We ran r2SCAN+rVV10 on GaSn2TaO6 (gallium tin tantalum oxide) (space group R3) and found that its magnetic moment is 0.00 μ_B/atom.
We ran HSE06 on CsCu3O2 (space group P-3m1) and found that its E_form is -0.79 eV/atom.
We ran r2SCAN on BeSn4O8B2 (space group P-4) and found that its calculated Kane energy EP of the lowest direct interband transition is 2.79 eV.
As measured, MoS2 (P63/mmc) has a density of 5.05 g/cm³ (molybdenite, calculated from X-ray cell). When MoS2 (molybdenum sulfide) (space group P63/mmc) is calculated with HSE06+D3, the calculated minimum direct band gap is 2.27 eV, the mass density is 5.33 g/cc and the energy relative to competing phases is -263 meV atom⁻¹.
We ran PBEsol on Ac4AsSe3 (space group Pm-3m) and found that its mass density is 8.26 g/cc and its N(EF) is 0.43 per eV per atom.
We ran an independent-particle absorption spectrum (r2SCAN, shifted to HSE06's gap) on MgTe2O5 (space group Pbcn) and found that its optical birefringence at 589 nm is 0.092, its index of refraction at 589 nm is 2.12 and its calculated absorption onset relative to the band gap is 0.49 eV.
When Ag2HgSI2 (space group Cmc21) is calculated with r2SCAN+rVV10, the maximum eigenvalue of the hole effective-mass tensor is 2.19 m_0, the splitting between the top two valence bands at the VBM is 0.13 eV, the minimum energy separation to the next conduction band for states near the CBM is 1.00 eV and the smallest energy separation to the next band among states near the valence band maximum is 0.04 eV.
When TlNi2S3 (thallium nickel sulfide) (space group P-3m1) is calculated with HSE06, the calculated minimum direct band gap is 0.83 eV.
When AlO2H (space group Cmc21) is calculated with r2SCAN+rVV10, the E_nonpolar − E_polar is 34.2 meV atom⁻¹ and the polarization switching barrier is 34.2 meV atom⁻¹.
We ran r2SCAN, from the Fermi surface on the Nb-Re compound NbRe2 (space group P-3m1) and found that its mean free-carrier plasma frequency ωpl is 8.14 eV.
We ran G₀W₀@r2SCAN (with r2SCAN's spin-orbit coupling added) on MgIn2Te4 (magnesium indium telluride) (space group I-42m) and found that its calculated offset of the smallest direct gap above the band gap in G0W0 with SOC is 0.00 eV.
Experimentally, BaS (Fm-3m) has a formation enthalpy of -460 kJ/mol (298 K). When BaS (barium sulfide) (space group P63/mmc) is calculated with r2SCAN, the E_form is -2.36 eV/atom.
When MgWC2 (magnesium tungsten carbide) (space group R-3m) is calculated with r2SCAN, the magnetic moment is 0.00 μ_B/atom.
We ran r2SCAN+rVV10 on Sr5Sb2O2 (space group Pbam) and found that its mass density is 4.77 g/cc, its energy relative to competing phases is 36 meV atom⁻¹ and its cohesive energy per atom is 4.41 eV/atom.
We ran rev-vdW-DF2 on NaAcTi2O6 (sodium actinium titanium oxide) (space group R3) and found that its atomic volume is 12.0 Å^3/atom.
We ran linear response in PBEsol on B2 YbZn (space group Pm-3m) and found that its λ is 0.15.
We ran r2SCAN on MgEu3Si2O8 (space group P-3) (remark: the magnetic order is undecided) and found that its highest magnetic moment on any atom is 6.86 μB and its magnetization is 1.38 T.
We ran r2SCAN, of the electrons alone, at long wavelengths on Re7Sr4O28Cl (space group P2) and found that its optical refractive index is 1.542 and its birefringence magnitude is 0.017.
We ran r2SCAN on CuPt-ordered Ga2SbAs (space group R3m) and found that its E_form is -0.30 eV/atom.
When CuPSe (space group C2221) is calculated with r2SCAN, the calculated energy gap is 0.41 eV.
When Zr5Ga3H (space group P63/mcm) is calculated with r2SCAN, the atomic volume is 18.0 Å^3/atom.
We ran r2SCAN+rVV10, averaged at 300 K on SmAgSe2 (space group P3m1) and found that its mean hole effective mass mh* is 0.82 m_0.
When α-ZrNI is calculated with r2SCAN, the splitting between the top two valence bands at the VBM is 0.24 eV, the minimum energy separation to the next conduction band for states near the CBM is 1.68 eV, the smallest energy separation to the next band among states near the valence band maximum is 0.16 eV, the absolute CBM offset between spin channels is 0.00 eV, the magnitude of the exchange splitting of the valence band edge is 0.00 eV and the mean intralayer effective mass of holes with the r²SCAN functional is 0.34 m_0.
We ran r2SCAN+rVV10 on LuI2Br (space group C2) and found that its calculated energy gap is 3.37 eV.
When HgSb2O6 (space group P-31m) is calculated with r2SCAN, the electron DOS mass is 0.22 m_0, the minimum directional electron effective mass is 0.21 m_0, the maximum directional electron effective mass is 0.23 m_0, the CB to CB+1 separation ΔE at the CBM k-point is 4.96 eV, the valence-band DOS effective mass is 7.25 m_0 and the minimum eigenvalue of the hole effective-mass tensor is 0.90 m_0.
When BaC4O4 (space group I4/mcm) is calculated with r2SCAN, of the electrons alone, at long wavelengths, the birefringence magnitude is 0.198 and the optical refractive index is 1.780.
When KLiBe2F6 (potassium lithium beryllium fluoride) (space group I4) is calculated with r2SCAN+rVV10 (remark: without LO-TO splitting), the top zone-centre optical mode is 960 cm-1.
We ran r2SCAN+rVV10 on SnN2H6Br2 (space group Imm2) and found that its E_form is -0.54 eV/atom.
When PbHfSe3 (lead hafnium selenide) (space group Pnma) is calculated with r2SCAN+rVV10, the total (electronic + ionic) dielectric constant is 24.3.
When LiBaCl3 (lithium barium chloride) (space group Ama2) is calculated with r2SCAN, the atomic volume is 25.6 Å^3/atom.
When Na2ZnGeS4 (space group Pc) is calculated with r2SCAN, the E_form is -0.98 eV/atom.
We ran PBEsol on LuAgMgS3 (lutetium silver magnesium sulfide) (space group R3m) and found that its mass density is 5.49 g/cc.